Simulation summary

We ran DFT-r2SCAN on the indium gallium aluminum antimonide InGa₂AlSb₄ (space group P-42m) and found that its me* is 0.04 m₀.